DFT results

Q: What does HSE06 give for PtAg$_{2}$Cu$_{3}$ (R3m, no. 160) (remark: doubtful: it includes the strain energy of another functional's geometry)?
A: The formation energy from the elements is 0.02 eV/atom.

Q: What does HSE06+D3(BJ) give for Hf3Te2 (I4/mmm) (remark: doubtful: it includes the strain energy of another functional's geometry)?
A: The formation energy from the elements is -0.75 eV/atom.

Q: What does HSE06 give for LiInF3 (P-1) (remark: doubtful: it includes the strain energy of another functional's geometry)?
A: The formation energy from the elements is -2.63 eV/atom.

Q: What does r²SCAN give for Pt$_{4}$Au$_{3}$ (R$\bar{3}$m, no. 166)?
A: The formation energy from the elements is 0.03 eV/atom.

Task: estimate the SevenNet-0 (machine-learned potential) result for MgZn$_{2}$Te$_{3}$ (C222$_{1}$, no. 20).
Answer: formation energy from the elements -0.63 eV/atom

Task: estimate the BLYP result for Sc$_{3}$Fe$_{8}$Ga (R3m, no. 160) (remark: doubtful: it includes the strain energy of another functional's geometry).
Answer: formation energy from the elements -0.19 eV/atom

Task: estimate the r²SCAN result for BaCdTiSe$_{4}$ (P2$_{1}$/m, no. 11).
Answer: formation energy from the elements -1.37 eV/atom

Q: What does LDA give for Cd2Zn4S5Te (P3) (remark: doubtful: it includes the strain energy of another functional's geometry)?
A: The formation energy from the elements is -0.66 eV/atom.

Task: estimate the LDA result for TaH2 (Fm-3m).
Answer: formation energy from the elements -0.30 eV/atom

Task: estimate the GAM result for BeZnSi$_{2}$As$_{4}$ (I$\bar{4}$, no. 82).
Answer: formation energy from the elements 0.02 eV/atom

Task: estimate the PBEsol result for Cu2HfSeS2 (P21/m).
Answer: formation energy from the elements -0.84 eV/atom

Q: What does LAK give for Sn$_{3}$Si$_{4}$C$_{3}$ (Cm, no. 8) (remark: doubtful: it includes the strain energy of another functional's geometry)?
A: The formation energy from the elements is 0.47 eV/atom.

Task: estimate the PBEsol result for Zr$_{2}$PdSe$_{6}$ (C2/m, no. 12).
Answer: formation energy from the elements -0.93 eV/atom

In the lab, As2Se3 (rhomb) shows a formation enthalpy of -102.5 kJ/mol (298 K).
Task: estimate the r²SCAN result for As$_{2}$Se$_{3}$ (Pnma, no. 62).
Answer: formation energy from the elements -0.10 eV/atom

Q: What does r²SCAN+D3(BJ) give for CdAt$_{2}$ (P$\bar{3}$m1, no. 164)?
A: The formation energy from the elements is -0.78 eV/atom.

Q: What does HSE06 give for Hf$_{6}$FeNi (I4/mmm, no. 139) (remark: doubtful: it includes the strain energy of another functional's geometry)?
A: The formation energy from the elements is 0.03 eV/atom.

Task: estimate the optB86b-vdW result for YAgS2 (P-421m) (remark: doubtful: it includes the strain energy of another functional's geometry).
Answer: formation energy from the elements -1.49 eV/atom

Q: What does SOGGA give for Hf2CuIn (I4/mmm) (remark: doubtful: it includes the strain energy of another functional's geometry)?
A: The formation energy from the elements is -0.20 eV/atom.

Q: What does PBEsol give for Ta$_{5}$Ru (P4/mmm, no. 123)?
A: The formation energy from the elements is -0.18 eV/atom.

Q: What does PBEsol give for SrAu$_{2}$AgZn$_{2}$ (P$\bar{3}$m1, no. 164)?
A: The formation energy from the elements is -0.40 eV/atom.

Q: What does PBEsol give for Sc$_{8}$Te$_{5}$S$_{3}$Se$_{2}$ (P1, no. 1)?
A: The formation energy from the elements is -1.54 eV/atom.

Task: estimate the PBEsol result for K$_{4}$As$_{3}$PH$_{4}$ (P1, no. 1).
Answer: formation energy from the elements -0.26 eV/atom

Task: estimate the PBEsol result for Cd5Zn3S3Se5 (P3m1).
Answer: formation energy from the elements -0.59 eV/atom

Q: What does r²SCAN+SOC give for Ta$_{4}$GaTeSe$_{3}$S$_{4}$ (R3m, no. 160)?
A: The formation energy from the elements is -0.98 eV/atom.

Task: estimate the HSE06 result for Na$_{2}$LiCoH$_{6}$ (P$\bar{3}$m1, no. 164).
Answer: formation energy from the elements -0.34 eV/atom

Q: What does r²SCAN+D3(BJ) give for an ultrathin sheet of NbMo$_{3}$S$_{4}$Se$_{4}$ (Cm, no. 8) (1L)?
A: The formation energy from the elements is -0.87 eV/atom.

Q: What does mBEEF give for Pb4SnS5 (C2/m) (remark: doubtful: it includes the strain energy of another functional's geometry)?
A: The formation energy from the elements is -0.50 eV/atom.

Q: What does r²SCAN+D3(BJ) give for Zr8CN2 (C2/m)?
A: The formation energy from the elements is -0.93 eV/atom.

Q: What does PBEsol give for La$_{8}$Ag$_{6}$CuAu (I4/mmm, no. 139)?
A: The formation energy from the elements is -0.27 eV/atom.

Q: What does LDA give for Mg4In2AsPN8 (Pm) (remark: doubtful: it includes the strain energy of another functional's geometry)?
A: The formation energy from the elements is -0.79 eV/atom.

Task: estimate the OFR2 result for KInH (R$\bar{3}$m, no. 166) (remark: doubtful: it includes the strain energy of another functional's geometry).
Answer: formation energy from the elements -0.23 eV/atom

Task: estimate the HSE06 result for CaNi$_{4}$Si$_{2}$ (P4$_{2}$/mnm, no. 136) (remark: doubtful: it includes the strain energy of another functional's geometry).
Answer: formation energy from the elements -0.48 eV/atom